| Compound | Symmetry | System | Functional | Remark | Result |
|---|---|---|---|---|---|
| diamond cubic Si | Fd-3m | C on Si's site next to interstitial Fe, net spin 3 μB at charge +1 and 2 μB at charge 0, in a metastable form at charge 0 | HSE06 | the pair isn't bound at some charges; from an extrapolated curve; such barriers missed their lab check, and real ones can be far lower | electron capture barrier E$_{b}$ (classical, CCD, initial charge state q = +1) 0.02 eV; height of the crossing point above the initial-state minimum in the configuration coordinate diagram, hole capture at q = 0 1.21 eV |
| SiGe (F-43m) with 6.25% of the Si atoms replaced by V (1.5×10²¹ cm⁻³) | - | ordered-alloy model without spin-orbit coupling, periodic arrangement of neutral dopant atoms, undoped bulk r2SCAN cell dimensions | r2SCAN | not checked against measurements | mean energy of the majority-spin V d level in the conduction band above the valence band edge 1.31 eV; E$_{d}$,min − E$_{V}$ for the majority-spin V d level in the conduction band 0.97 eV; upper band edge of the majority-channel V d states in the conduction band relative to the VBM 1.92 eV; occupation of the majority-spin V d level in the conduction band 0.0 %; V-projected weight of the spin-majority V d states in the conduction band 54 % |
| BiSbTe$_{3}$ | P2/m | Co dopant on a Sb site, atomically ordered alloy | r2SCAN+rVV10 with HSE06 band edges | this method missed its lab check | upper limit of the stable charge-state range 0.00 e |
| AlSb (F-43m) with 6.25% of the Al atoms replaced by Sn (1.1×10²¹ cm⁻³) | - | neutral dopants in a periodic supercell, lattice constants fixed at the undoped r2SCAN+rVV10 values, without SOC | HSE06 on r2SCAN geometries | not checked against measurements; unreliable, as the coarse k-mesh may polarize the carriers falsely; its carriers are neither clearly free nor bound | M$_{tot}$ per dopant 0.90 Bohr magnetons; local magnetization on Sn 0.10 Bohr magnetons; moment carried by the atoms neighbouring tin 0.24 Bohr magnetons |
| SnF$_{4}$(001) surface | - | reaction Sn(NMe3)2* + 4 F* → Sn vacancy + SnF4(NMe3)2(g) at a top Sn atom (originally bonded to 6 F), in-plane supercell area: 1.65 nm2 | HSE06-D3(BJ)//r2SCAN+rVV10 | not checked against measurements; a state may be metastable | E$_{des}$ of the etch product 2.65 eV |
| reaction NiCp(NO)* → Ni(NO)* + (Cp)* on Ni/Si-terminated NiSi(111) precovered with 7.8 Ni per nm² | - | periodic surface cell of 1.16 square nanometres | harmonic transition-state theory on optB88-vdW//rev-vdW-DF2 | the same calculation in rev-vdW-DF2 missed its lab check on clean surfaces' barriers; may be too fast, as any rise to the separated fragments isn't counted | log10 of the forward rate constant in s⁻¹ at 200 °C 7.8; log10 of the forward rate constant in s⁻¹ at 300 °C 8.7; log10 of the forward rate constant in s⁻¹ at 400 °C 9.3; log10 of the reaction probability per gas-surface collision at 300 °C 0.0 |
| exchange reaction BBr$_{3}$(g) + SiH(CH$_{3}$)$_{3}$(g) → BHBr$_{2}$(g) + SiBr(CH$_{3}$)$_{3}$(g) | - | - | PW6B95-D3(BJ)//ωB97X-D3(BJ) | not checked against measurements | ΔH‡(298 K) relative to separated reactants on the singlet surface 38.0 kJ mol⁻¹ |
| second transition structure in the reaction where the HF$_{2}$⁻ anion cleaves the Si–N bond of Si(NH$_{2}$)$_{2}$F–NHSiH$_{3}$ (a molecular model of silicon nitride) in water | - | 6 further explicit waters, etchant at 1 mol/L, associative path; at this point: Si-O forms | B3LYP-D4/C-PCM | - | r(Si–N_leaving) 1.758 Å; magnitude of the unstable-mode frequency 112 1/cm; length of the partially formed Si-O bond 2.390 Å; bond angle between the attacking and departing groups 170 ° |
| bixbyite indium oxide | - | Tc dopant on an In site, 6-fold O-coordinated In site, mean distance 2.19 Å, total magnetic moment 2 μB for q = +2 and 3 μB for q = +1, metastable configuration for q = +1 | HISS | - | mass-weighted displacement ΔQ between charge states +2 and +1 2.36 amu^½ Å; largest shift in atomic position between the relaxed +2 and +1 charge states 0.19 Å |
| the reaction CCHCHCHCC* → CCHCHCHC* + C* on Si-terminated TiSi(210) (axes b < c < a) | - | - | harmonic transition-state theory on RPBE//rev-vdW-DF2 | the surface itself rearranges | common logarithm of the rate constant of the back reaction in s⁻¹ per site, at 300 °C and unit coverages 9.0 |
| surface step CCCH$_{2}$O* + O* → CCCHO* + OH* on the (100) face of iridium | - | - | optB88-vdW//rev-vdW-DF2 | the same calculation in rev-vdW-DF2 missed its lab check | barrier height from the separately adsorbed reactants 1.22 eV |
| second transition state in the aqueous cleavage of the Si-O bond of Si(OH)3-OPO(OH)2 (a cluster model of phosphosilicate glass) by acid hydrolysis with H3O⁺ | - | 3 further explicit waters, etchant at 1 mol/L, associative path; at this point: H transfer | B3LYP-D4/C-PCM | - | magnitude of the unstable-mode frequency 352 1/cm |
| Ga-Zn-O in the amorphous phase (Ga:Zn at. ratio 1:1) | - | Ga atom (bonded to 4 O; 2.06 Å from the defect) at an O vacancy (charge +2; the missing O was bonded to 2 Ga and 1 Zn; nearest metals Zn at 1.5 Å, Ga at 2.1 Å, Ga at 2.9 Å, Zn at 3.1 Å and Ga at 3.3 Å) | HSE06 on r2SCAN geometries | such values missed their lab check; a learned potential made the glass; includes a lasting rearrangement of the glass | ⁷¹Ga quadrupolar coupling constant C_Q 15.7 MHz |
| In-Zn-O in the amorphous phase (In:Zn at. ratio 1:3) | - | Zn atom (bonded to 3 O; to 4 O without the defect; 2.85 Å from the defect) at an O vacancy holding one H (charge +1; as H on metal; the missing O was bonded to 1 In and 3 Zn; nearest metals Zn at 2.0 Å, Zn at 2.1 Å, In at 2.4 Å, Zn at 2.8 Å and Zn at 3.4 Å) | LAK on r2SCAN geometries | such values missed their lab check; a learned potential made the glass | C_Q (e²qQ/h) of ⁶⁷Zn 53.4 MHz |
| H-passivated Ge(111) surface with one H per top-layer Ge | - | ordered monolayer of the alkene C10H20 (Ge-H* + R-CH=CH2 → Ge-CH2CH2R*, R = octyl) | optB88-vdW on rev-vdW-DF2 geometries | this kind of calculation missed its lab check | optimal packing density in terms of energy per molecule, comparing 3.61 and 4.81 4.81 molecules/nm² |
| disilicon dinitride oxide | Cmc2$_{1}$ | vanadium dopant on a Si site, charge 0, spin 1/2, about C1 symmetry, nucleus: Si with 1 O at 1.62 Å and 3 N at 1.72 Å, 3.03 Å from the atom with the most spin, mean of 2 alike | DD-PBE0 on HSE06 geometries | - | net spin within the atom's Voronoi cell 0.006 electrons |
| silicon carbide | F$\bar{4}$3m | Al_Si at the C core of the 30° Shockley partial dislocation, Burgers vector 1/6⟨112⟩, line along ⟨110⟩, glide plane (111), core structure: glide set, with its core atoms paired along the line, one defect per 12.3 Å of line | HSE06 on r2SCAN geometries | not checked against measurements | equilibrium charge state q at the dislocation core for E$_{F}$ = E$_{VBM}$ + E$_{g}$/2 -1 e; equilibrium charge state q in the bulk for E$_{F}$ = E$_{VBM}$ + E$_{g}$/2 -1 e |
| zinc-blende GaAs | F-43m | As on Ga's site next to interstitial H, charge 0, spin 1/2, about C3v symmetry, nucleus: Ga with 4 As at 2.44 to 2.46 Å and 1 H at 2.62 Å, 2.46 Å from the atom with the most spin, mean of 3 alike | HSE06 | this charge is never the stable one; the isotropic part lacks core polarization | smallest-magnitude principal value of the ⁶⁹Ga hyperfine tensor -24.8 MHz; gallium-69 hyperfine parameter along the principal axis of second-strongest coupling -25.4 MHz; ⁶⁹Ga principal hyperfine coupling constant (largest in magnitude) -26.5 MHz |
| Si-H oxidation of SiH$_{2}$(OH)-H by H$_{2}$O$_{2}$(aq) | - | 3 additional explicit water molecules, 1 M etchant, stepwise oxidation | LC-ωPBE-D3(BJ)/SMD//B3LYP-D4 | this method missed its lab check | free energy of the pre-reaction complex with respect to the isolated reactants at 25 °C 24.4 kJ mol⁻¹; ΔG(INT) vs. separated reactants (adduct, 25 °C) 75.2 kJ mol⁻¹; TS2 free energy relative to the sum of the isolated reactants (H-O forms as Si-H and O-O break with H transfer, T = 25 °C) 127.3 kJ mol⁻¹; ΔG of the product complex vs. separated reactants (25 °C) -426.1 kJ mol⁻¹ |
| fcc Cu Σ9 (114)[1$\bar{1}$0] symmetrical tilt grain boundary with In impurity | - | optimal segregation site, A = 1.08 nm² per solute atom | r2SCAN | - | distance between the indium solute and its closest copper neighbor 2.63 Å; Q$_{Bader}$(In solute) 0.44 e; volume of the Voronoi polyhedron around the In solute 13.9 Å3 |
| KNbO$_{3}$ in its perovskite form | - | R3m film in (111) orientation, strained -2% along both in-plane directions, a ≤ b ≤ c in the pseudocubic basis | PBEsol | not checked against measurements | unit-cell dimension a 3.972 Å; b-axis length 3.972 Å; c-axis lattice constant 3.972 Å; formula unit volume V$_{fu}$ 62.61 Å3; avg. ∠M–X–M (X = anion linking MX₆ octahedra) 172.2 °; max(abs(α − 90°), abs(β − 90°), abs(γ − 90°)) 1.4 ° |
| non-crystalline In–Ga–Zn oxide with [In]:[Ga]:[Zn] = 2:3:1 | - | O atom (bonded to 3 In; 2.86 Å from the defect) at an O vacancy (charge 0; the missing O was bonded to 1 In and 2 Ga; nearest metals In at 1.6 Å, Ga at 1.8 Å, Ga at 2.1 Å, In at 2.9 Å and In at 3.6 Å) | HSE06 on r2SCAN geometries | such values missed their lab check; a learned potential made the glass | electric quadrupole coupling constant C_Q of the O-17 nucleus 6.14 MHz |
| ferroelectric orthorhombic hafnium oxide | - | C dopant on an O site complexed with a Zr dopant on a Hf site, charge +1, spin 1/2, on the O site with 4 Hf at a mean 2.18 Å, about C1 symmetry, nucleus: C with 1 O at 1.43 Å, 3 Hf at 2.22 to 2.52 Å and 1 Zr at 2.25 Å, part of the defect and with the most spin | r2SCAN on HSE06 geometries | the electron may be partly the host's own | net spin within the atom's Voronoi cell 0.640 electrons |
| Q³ α-cristobalite SiO$_{2}$(101) surface (4.9 SiOH nm⁻²) | - | band of the bend of OH bonded to Si (mixed with the Si-O stretch of OH bonded to Si; the higher in wavenumber of 2 such; one mode per cell) at the reacting site after the step O-H* + HfCl4 → O-HfCl3* + HCl, slab model with a cell area of 1.6 nm² | rev-vdW-DF2 | such values missed their lab check in r2SCAN+rVV10; the product may have lower forms | ω$_{harm}$ 895 1/cm |